{"compound": "Sn3N4", "space_group": "P31c", "method": "r2SCAN", "energy of formation [eV/atom]": 0.21}